When a neutral vacancy on the strontium sublattice (V_Sr) in tausonite (strontium titanate) (35 atoms per supercell, pure elements as reference) is calculated with MACE-MPA-0+D3(BJ) (machine-learned potential), the formation energy is 8.56 eV.
When a neutral Ge vacancy (site 4 of 4) in SnSi3Ge4 [P3m1] (32-atom cell) is calculated with DFT (PBEsol), the density of states within about 0.4 eV of the Fermi energy is 0.194 states/eV per atom.
We ran DFT (PBEsol) on a carbon substitutional on nitrogen (C_N) (site 2 of 2) in beta-silicon nitride (6.25% C-doped) and found that its total magnetization of the cell is 1 Bohr magnetons and its highest spin moment of any atom is 0.373 Bohr magnetons.
We ran DFT (PBEsol) on an arsenic substitutional on carbon (As_C) in CSi7 [Amm2] (site fraction 1/4) and found that its substitution energy E_sub is -1.90 eV.
When Ca3SSe2 [P-6m2] is calculated with r²SCAN+rVV10, the calculated band gap E_g is 2.61 eV.
We ran r²SCAN+rVV10 on a 2D sheet of ordered HfS0.5Se0.5Te [Cm] (layer count 1) and found that its electron work function is 4.91 eV.
When a sheet of Hf2TiSe6 [C2/m] (1 layer) is calculated with optB88-vdW, the ionization energy is 5.62 eV.
When a (111)-oriented slab of zirconium (≈10 Å thick, Zr → Hf substitution at the outermost Zr sites) is calculated with DFT (PBEsol) (remark: doubtful), the mean nearest-neighbour distance is 3.009 Å.
We ran DFT (PBE) on ordered Mg1.5Zn0.5In [Amm2] and found that its density of states within about 0.4 eV of the Fermi energy is 0.394 states/eV per atom and its enthalpy of mixing ΔH_mix from the P-6m2 end members MgIn and MgZn is 5.618 meV atom⁻¹.
When a 2D sheet of PbSiAs2 [R3m] (2 layers thick) is calculated with DFT (PBE), the calculated band gap E_g is 0.00 eV.
We ran PBE+D3 on a 2D sheet of orthorhombic lead(II) oxide (layer count 1) and found that its electron affinity is 2.10 eV.
When a 2D sheet of In6Te3SeS2 is calculated with DFT (PBE), the enthalpy of mixing from the two-dimensional end members In3Se2S and In3Te2S of the same structure type is -1.561 meV atom⁻¹.
We ran PBE+D3(BJ) on 2H-tungsten diselenide (biaxially strained by +0.8% in the (0001) plane) and found that its calculated largest gap near E_F is 0.848 eV and its calculated electronic gap between occupied and empty levels is 0.848 eV. Measurements on unstrained WSe2 (P63/mmc) find a band gap of 1.22 eV (indirect).
When a (001)-oriented surface of Al2Si2O7 [C2/c] (t_film = 8.8 Å) is calculated with PBE0@PBE, the ionization energy is 8.39 eV.
We ran DFT-LDA on a (001)-oriented surface of orthorhombic perovskite magnesium metagermanate (t_film = 7.4 Å) and found that its electron affinity is 5.24 eV.
When a 2D sheet of ordered Sn0.75Ge0.25Se is calculated with DFT (PBEsol) (remark: doubtful), the electron affinity is 3.53 eV.